Simulation summary

Within HSE, the (110) surface of Ta5WMo4 (P4/mmm) (6.8 Å film) (remark: doubtful: it includes the strain energy of another functional's geometry) is found to have a surface energy per unit area of 3.2 J/m2.
the (11-20) YGaGe surface (P3m1, No. 156) (10.3 Å thin film) was studied in HISS (remark: doubtful: it includes the strain energy of another functional's geometry), where its surface energy per unit area equals 1.0 J/m2.
Within PET-OMat-S (machine-learned potential), the (001) KNaZnSe2 surface (C2/c, No. 15) (5.4 Å thin film) is found to have a surface energy per unit area of 0.2 J/m2.
Within N12, the (11-20) RbGaSbH surface (P3m1, No. 156) (10.9 Å thin film) (remark: doubtful: it includes the strain energy of another functional's geometry) is found to have a surface energy per unit area of 0.3 J/m2.
Within PET-OMAD-S (machine-learned potential), the (010) ZrNb2C3 surface (Immm, No. 71) (9.0 Å thin film) is found to have a surface energy per unit area of 1.6 J/m2.
Within r²SCAN+SOC, the (001) surface of Pd8AuIn2 (C2/m) (6.0 Å film) (remark: doubtful: it includes the strain energy of another functional's geometry) is found to have a surface energy per unit area of 1.5 J/m2.
The (100) surface of MgHgZnS3 (Imm2) (7.9 Å film) was studied in HSE, where its surface energy per unit area equals 0.4 J/m2.
the (11-20) SrCaZn2Si2 surface (P-3m1, No. 164) (10.5 Å thin film) was studied in HISS (remark: doubtful: it includes the strain energy of another functional's geometry), where its surface energy per unit area equals 1.1 J/m2.
Within HSE, the (110) RuNi4Ga5 surface (P4/mmm, No. 123) (4.2 Å thin film) (remark: doubtful: it includes the strain energy of another functional's geometry) is found to have a surface energy per unit area of 1.5 J/m2.
the (11-20) PbS surface (P63/mmc, No. 194) (6.1 Å thin film) was studied in MACE-MPA-0 (machine-learned potential), where its surface energy per unit area equals 0.4 J/m2.
the (100) TaPd2 surface (Immm, No. 71) (7.1 Å thin film) was studied in PET-MAD-S 1.6 (machine-learned potential), where its surface energy per unit area equals 2.4 J/m2.
Within LDA, the (311) surface of ScRh3 (Pm-3m) (7.0 Å film) (remark: doubtful: it includes the strain energy of another functional's geometry) is found to have a surface energy per unit area of 2.7 J/m2.